When orthorhombic Mg₅MnRh₆ [Cmmm, No. 65] is calculated with DFT-r2SCAN, the bulk elastic modulus is 135 GPa.